compound  space group  system  functional  remark  result
first intermediate in the aqueous cleavage of the Si-N bond of Si(NH2)3-NHSiH3 (a cluster model of silicon nitride) by acetic acid  -  3 further explicit waters, etchant at 1 mol/L, associative path; at this point: adduct  B3LYP-D4/C-PCM  -  Si–N distance to the leaving group 1.751 angstrom; interatomic distance between Si and O in the new bond 1.768 angstrom; ∠(new bond, bond to LG) 93 degrees
an N dangling bond (backed by two Si and one Ga) near the interface of Si3N4 on the polar faces of Al0.25Ga0.75N  -  1.4 Å into the amorphous Si3N4 from interface 1, the metal face, (0001), of Al0.25Ga0.75N against Si3N4, total charge 0, reaction: N• + H2 → N-H + H  r²SCAN+rVV10 + transition-state theory with a kT/h prefactor  one path at one site in one model; not checked against measurements  log10 of the ZPE-corrected forward rate constant in s⁻¹ at 125 °C 6.2; log10 of the ZPE-corrected forward rate constant in s⁻¹ at 400 °C 9.2; zero-point-corrected log10 of the reverse reaction rate in s⁻¹ at 125 °C 7.8; zero-point-corrected log10 of the reverse reaction rate in s⁻¹ at 400 °C 10.1
wurtzite AlN with Ca on 8.33% of the cation sites and Ti on 8.33% of the cation sites  -  (0001) film at -1% biaxial strain, one quasi-random Al40Ca4Ti4N48 cell, single domain  r2SCAN  not checked against measurements  piezoelectric stress coefficient e33 1.40 C/m²; piezoelectric stress coefficient e31 -0.57 C/m²; piezoelectric stress coefficient e15 -0.38 C/m²; effective piezoelectric stress coefficient e31,f of a clamped film -1.09 C/m²
single F adatom on clean TiN(100)  -  -  r²SCAN+rVV10  the program warned about an electronic state  nearest-neighbour distance to Ti at the saddle point for the most facile hop 2.19 angstrom; vertical distance above the clean surface's outermost atom at the saddle of the minimum-barrier hop 1.67 angstrom; q_Bader(TS), lowest-barrier hop -0.78 e; Hirshfeld spin moment (absolute value) of the diffusing adatom at the top of the lowest hopping barrier 0.00 μB
hexagonal Se2W  P6_3/mmc  brittle cleavage parallel to the (0001) crystallographic plane, 2H polytype, cleavage across the 3.25 Å gap between adjacent Se planes  r²SCAN+rVV10  -  decohesion stress at 0.15 Å opening without atomic relaxation 0.86 GPa; decohesion stress at 0.3 Å opening without atomic relaxation 1.36 GPa; decohesion stress at 0.45 Å opening without atomic relaxation 1.62 GPa; decohesion stress at 0.6 Å opening without atomic relaxation 1.71 GPa; decohesion stress at 0.7 Å opening without atomic relaxation 1.72 GPa; decohesion stress at 0.8 Å opening without atomic relaxation 1.71 GPa
InGaZnO4  P2/m  Hg on Ga's site, with its cations ordered, in its lowest form at each charge  DD-r²SCAN  not checked against measurements  (+/0) charge transition level above the VBM 0.80 eV; pressure coefficient of ε(+1/0) − EV 0 meV/GPa; pressure coefficient of the (+1/0) transition level relative to the conduction band, as depth below the CBM 23 meV/GPa
boron-doped Al0.67Sc0.33N, rocksalt phase, doping level 8.33% of cation sites  -  fully relaxed, single Al28Sc16B4N48 SQS  r²SCAN+rVV10  -  effective number of nearest neighbors of Al 5.4; mean bond distance of Al to its bonded neighbours 2.045 angstrom; effective number of nearest neighbors of Sc 5.6; mean bond distance of Sc to its bonded neighbours 2.163 angstrom; effective number of nearest neighbors of B 2.9; mean bond distance of B to its bonded neighbours 1.504 angstrom
Mo  Im-3m  step along [1-11] on the (110) surface, unreconstructed, one layer high, from the vicinal (3 2 -1) surface with terraces 6.4 Å wide  RPBE on rescaled PBEsol geometries  the same calculation in r2SCAN+rVV10 missed its lab check  step formation energy E_step per unit cell along the step 384 meV; step line energy 139.6 meV/Å
gadolinium-doped Hf0.5Zr0.5O2 in the polar Pca2_1 phase, Gd on 12.5% of cation sites with compensating V_O on 3.12% of O sites  -  (001) layer biaxially strained by -2%, one Hf14Zr14Gd4O62 quasirandom cell, no configurational averaging  r²SCAN+rVV10  not checked against measurements  lattice parameter a 5.162 angstrom; lattice constant b 4.985 angstrom; lattice parameter c 5.210 angstrom
the aqueous cleavage of the Si-O bond of Si(CH3)(OH)2-OSiH3 (a cluster model of a low-k organosilicate) by water  -  3 further explicit waters, in pure water, associative path  PBE0-D3(BJ)/SMD//B3LYP-D4  this method missed its lab check; in ωB97M-V/SMD it lies below a neighboring minimum, so is no barrier from that side  Gibbs free energy of the first transition state (Si-O bond formation and 2 H transfers) relative to the separated reactants at 25 °C 95.8 kJ/mol; G_rel of transition state 2 (H transfer and Si–O bond rupture, 25 °C, zero at the isolated reactants) 97.1 kJ/mol
amorphous oxide with a metal composition of In:Ga:Zn = 3:2:1  -  O atom (neighbours Ga at 1.86 Å (which has 3 O), Zn at 1.98 Å (4 O), In at 2.21 Å (6 O), In at 2.23 Å (6 O); 3.27 Å from the defect) at an O vacancy (charge +1; the missing O was bonded to 3 In and 1 Ga; nearest metals Ga at 1.8 Å, In at 2.3 Å, In at 2.6 Å, In at 2.7 Å and In at 3.7 Å)  HSE06 on r²SCAN geometries  a learned potential made the glass; this form is never the stable one in HSE06  Ns↑ − Ns↓ in the atom's PAW sphere 0.004 electrons; spin-up minus spin-down p occupancy of the atom's PAW sphere 0.033 electrons
HF + Ge(OH)3(OGeF3) → GeF4 + Ge(OH)4 (in water)  -  in pure water, 1 M undissociated molecules, continuum solvation only  ωB97M-V/C-PCM//B3LYP-D4  checked against only a few measurements  free energy of reaction ΔGr (T = 25 °C) -0.6 kJ/mol
the gas-phase dissociative ionization e⁻ + AlPhCl2 → AlCl2⁺ + Ph + 2 e⁻  -  -  B2GP-PLYP-D3(BJ)//ωB97X-D3(BJ)  not checked against measurements  thermochemical threshold Eth(0 K) 11.89 eV
reactant-side complex (gas-phase insertion, Si2H6 + SiH2 → Si3H8)  -  total electron spin 0  ωB97M-V//ωB97X-D3(BJ)  not checked against measurements  H_rel (298 K, separated reactants as zero) -51.4 kJ/mol
amorphous Ga-Zn-O with Ga:Zn = 1:2  -  Zn atom (bonded to 4 O at 1.89 to 2.16 Å), sample 1, generated by quenching, no defect introduced  r2SCAN  such values missed their lab check; a learned potential made the glass  ⁶⁷Zn C_Q -16.6 MHz; asymmetry parameter of the nuclear quadrupole interaction 0.69
free-standing α-Al2O3(01-12) thin film (corundum, R-3c, 8 cation layers)  -  orientation given for a 4.8 × 4.8 × 13.0 Å bulk cell, top and bottom each with 1 × (O exchanged for 2 F) per 24 Å²  PBEsol on r²SCAN+rVV10 geometries  not checked against measurements  surface energy (mean of both faces, relative to the crystal and free HF and H2O at 0 K) 0.65 J/m2; energy relative to the bulk α (corundum, R-3c) phase and free HF and H2O at 0 K 123.5 meV per cation; formation energy of the F-substituted slab from the clean slab and HF with loss of H2O, per O replaced by 2 F (negative if favourable) -1.795 eV; magnitude of the vacuum-level step across the film 0.01 eV
the reaction CH3C(CH)NC* → CH3C(C)NC* + H* on Ni(111)  -  -  harmonic transition-state theory on r²SCAN+rVV10//rev-vdW-DF2  the same calculation in rev-vdW-DF2 missed its lab check on barriers  log10(kf/s⁻¹) at 200 °C 8.5; log10(kf/s⁻¹) at 300 °C 9.3; log10(kf/s⁻¹) at 400 °C 9.8; lg(k_rev/s⁻¹) at 300 °C, site-normalised, unit coverages 8.1
ZrCl4 on the bare (111) surface of bixbyite In2O3  -  undissociated, 0.56 molecules/nm²  r²SCAN+rVV10  partly dissociated, with a bond stretched by over 18%; at best metastable, as a reacted form is lower in r2SCAN+rVV10  shortest bond from adsorbate Cl to surface In 2.65 angstrom; shortest bond from adsorbate Zr to surface O 1.97 angstrom; largest Δr(Zr–Cl) upon adsorption 0.598 angstrom
clean (0001) surface of cobalt  -  surface Co atom (bonded to 9 Co, and to O and C of the adsorbate; 0.1 Å above the adsorbate-free surface's top heavy atom; one of 2 alike) beside the adsorbed product of the step Ru(dmbd)(CO)3 → Ru(dmbd)(CO)2* + CO* (dmbd = 2,3-dimethylbutadiene), θ = 1.19 nm⁻²  RPBE ΔSCF on r²SCAN+rVV10 geometries  its lab check passed, but had no case like this; its calibration, in a metal, may not carry over; the product may have lower forms; about the mean of a spin-split line  binding energy of the Co 2p3/2 photoemission line (zero at the Fermi level, calibrated using one measured line) 778.20 eV
anatase-phase TiO2  -  biaxially strained (112) film, ε = 0%, space group I41/amd  HSE06 on r²SCAN+rVV10 geometries  not checked against measurements  theoretical electronic band gap 3.69 eV
Pca21-phase HfO2 doped with 6.25% Al and 6.25% Sc (cation-site basis) and containing 3.12% compensating O vacancies (O-site basis)  -  fully relaxed, single Hf28Al2Sc2O62 SQS  HSE06  not checked against measurements; the polar phase is strongly distorted; the cell is held, and may deform if free  one third of the trace of the optical dielectric tensor 4.28
inward diffusion of H at the Nb(110) surface  -  1.6 H atoms/nm², from its most stable site up to 2.15 Å deep to that 2.15 to 4.3 Å deep, no tunneling  RPBE + harmonic transition-state theory on rescaled rev-vdW-DF2 geometries and vibrations  -  log10 k (k in s⁻¹) at 200 °C 12.0; log10 k (k in s⁻¹) at 300 °C 12.3; log10 k (k in s⁻¹) at 400 °C 12.4
tetragonal MoSi2  I4/mmm  (100)-oriented surface, C11b-type, relaxed 1×1 slab of thickness 16.0 Å, cleaved between layers 1.60 Å apart, each surface terminated by Mo and Si, Mo site at a depth of 0.04 Å from the outermost atom  r2SCAN  -  vertical shift from the bulk lattice site (positive towards the vacuum) -0.13 angstrom; in-plane shift Δr∥ from the bulk lattice site 0.00 angstrom; net Bader charge 0.08 e; closest Mo-Si contact 2.507 angstrom
the aqueous oxidation of the Si-Si bond of Si(SiH3)(PH2)(OH)-SiH3 (a cluster model of silicon with phosphorus) by HO2⁻  -  3 further explicit waters, etchant at 1 mol/L, multistep oxidation  PBE0-D3(BJ)/SMD//B3LYP-D4  this method missed its lab check  Gibbs energy change ΔG for forming the prereaction complex from the separated reactants at 25 °C -20.9 kJ/mol; relative Gibbs energy of TS1 (Si-O formation, 25 °C, separated reactants taken as zero) 22.9 kJ/mol; Gibbs free energy of the intermediate (adduct) relative to the separated reactants at 25 °C 1.9 kJ/mol; relative Gibbs energy of TS2 at 25 °C (forming Si-O, breaking Si-Si and O-O, transferring H, separated reactants = 0) 15.1 kJ/mol; G(product complex) − G(separated reactants) at 25 °C -518.2 kJ/mol
amorphous In-Ga-O with In:Ga = 3:1  -  O atom (bonded to 2 In and 1 Ga; 3.32 Å from the defect) at an O vacancy holding one H (charge -1; as H on metal; the missing O was bonded to 3 In and 1 Ga; nearest metals Ga at 1.3 Å, In at 1.7 Å, In at 2.6 Å, In at 2.6 Å and In at 3.7 Å)  r2SCAN  such values missed their lab check; a learned potential made the glass; metals trap two of the electrons, and in HSE06 such forms are almost never as stable as charge +1  ¹⁷O NMR quadrupolar coupling parameter C_Q 4.57 MHz; asymmetry parameter of the nuclear quadrupole interaction 0.62
originally adsorbate-free Si(100) with buckled dimer rows in p(2×2) order, with 3.4 F nm⁻² added by adsorption  -  in-plane supercell area: 1.18 nm2  r²SCAN+rVV10  from a provisional projection  F-Si ICOHP (avg.), added F attached to 1 Si -8.07 eV; mean F-Si bond order (ICOBI) for added F bonded to 1 Si 0.66
CCC(C)O adsorbed on Ru(10-11)  -  -  optB88-vdW//rev-vdW-DF2  the same calculation in rev-vdW-DF2 missed its lab check  formation energy referenced to gas-phase CH4, H2O and H2 5.27 eV
vacuum-separated ZrO2 (111) slab containing 4 cation planes and constructed from the non-centrosymmetric orthorhombic structure (space group Pca2_1)  -  P along [001], double-sided H2O adsorption (4 per face) with 1 H⁺ removed at P+ and re-adsorbed at P−, all per 46 Å² cell  PBEsol on r²SCAN+rVV10 geometries  not checked against measurements  surface energy (mean of both faces, relative to the crystal and free H2O at 0 K) -0.40 J/m2; formation energy relative to monoclinic P21/c bulk and gas-phase H2O at 0 K -89.9 meV per cation; total energy of the corresponding bulk phase relative to the bulk m-phase (P21/c) 52.3 meV per cation; H2O uptake energy per cell with respect to the clean slab (negative values favor uptake) -9.481 eV
otherwise clean Si(001)-2×1, with its top layer of Ge  -  reaction SiHCl2* → SiCl2* + H* (decomposition of an adsorbed fragment; the group's H moves to a surface Ge atom that is two bonds from its site, and its Si atom bonds to a surface Ge atom that is three or more bonds from its site) at the two atoms of one dimer (Ge-SiHCl2 and Ge-H), 2.36 nm² cell  transition-state theory on HSE06-D3(BJ)//r²SCAN+rVV10  r2SCAN+rVV10 missed its lab check on barriers; a bare dimer is flat rather than buckled in some state; a lower path may exist; a spin crossing wasn't calculated; its electronic state is in doubt  log₁₀ of the first-order rate constant for barrier crossing at 400 °C, in s⁻¹ 0.2; log₁₀ of the first-order rate constant for barrier crossing at 600 °C, in s⁻¹ 3.1; log₁₀ of the first-order rate constant for barrier crossing at 800 °C, in s⁻¹ 4.8; log₁₀ of the first-order rate constant for barrier crossing at 1000 °C, in s⁻¹ 6.1
calcium-doped ZrO2 in the polar Pca2_1 phase, Ca on 3.12% of cation sites with compensating V_O on 1.56% of O sites  -  biaxially strained (-2%) (001) film, single Zr31CaO63 SQS, coherent polarization reversal, O-crossing path through Pbcm (cation planes traversed)  HSE06 on r²SCAN+rVV10 geometries  -  theoretical electronic band gap (at the transition state) 4.67 eV
amorphous In-Zn-O with In:Zn = 1:3  -  O atom (bonded to 2 In and 2 Zn; 2.81 Å from the defect) at an O vacancy holding two H (charge +2; as one H on metal and a hydroxyl; the missing O was bonded to 2 In and 2 Zn; nearest metals Zn at 1.8 Å, Zn at 2.3 Å, In at 2.5 Å, In at 2.6 Å and Zn at 2.8 Å)  r2SCAN  not checked against measurements; a learned potential made the glass; without the cell's charged background, about 0.2 eV higher per unit of positive charge; with the core hole its sign may differ  initial-state chemical shift of the O 1s binding energy from its mean in the defect-free film -0.08 eV; O 1s binding energy shift in the initial-state approximation, relative to the same atom without the defect 0.22 eV
O-doped wurtzite AlN with O on 6.25% of anion sites and charge-compensating vacancies on 2.08% of cation sites  -  Al47N45O3 periodic cell, no epitaxial constraint, relaxed lattice  r²SCAN+rVV10  this method missed its lab check  k_t² 6.8 %